Calculated properties

pristine (0001) facet of Ru, ordered monolayer of the carboxylic acid C13H26O2 (R-COOH → RCOO* + ½ H2, R = dodecyl), packing density 3.97 molecules/nm², 1 per supercell
functional: rev-vdW-DF2
total number of gauche linkages in the tails: 0 per cell
average number of bonds to the surface: 2 per molecule
bond length ⟨r(O_mol–Ru_surf)⟩: 2.10 Å

gas-phase reaction Zn(vinyl)2 → ZnH(vinyl) + C2H2
functional: ωB97M-V//PBE0-D3(BJ)
remark: not checked against measurements
reaction enthalpy ΔH_r at T = 298 K: 159.7 kJ/mol
reaction Gibbs free energy at 298 K and 1 bar: 120 kJ/mol
reaction Gibbs free energy at 500 K and 1 bar: 91 kJ/mol
reaction Gibbs free energy at 700 K and 1 bar: 61 kJ/mol